When the (100) surface of LiEuO2 [Pnma] (11.3 Å film) is calculated with r²SCAN, the surface formation energy is 1.18 J m⁻².